First-principles data

- Cu2Ge3Hf3 (Cmcm): DFT-r2SCAN reflectance (450 nm) 48 %, reflectance (550 nm) 50 %, reflectance (633 nm) 51 %, reflectance (650 nm) 51 %
- CuGe2Nd (Cmcm): DFT-r2SCAN interband ε2 (0.5 eV) 89, interband ε2 (0.75 eV) 45, interband ε2 (1 eV) 38, interband ε2 (1.25 eV) 30, interband ε2 (1.5 eV) 31, interband ε2 (2 eV) 22
- Ni2PdSc4 (R-3m): DFT-r2SCAN plasma frequency 3.74 eV, rms Fermi velocity 3.63 ×10⁵ m/s, resistivity times mean free path 13.5 ×10⁻¹⁶ Ω m², lowest plasma frequency 3.74 eV, highest plasma frequency 3.75 eV, resistivity times mean free path along best axis 13.5 ×10⁻¹⁶ Ω m²
- Al4Pt2Sc (Pnma): DFT-r2SCAN width of hyperbolic range 0.00 eV, mean interband ε2 from 800 to 2500 nm 36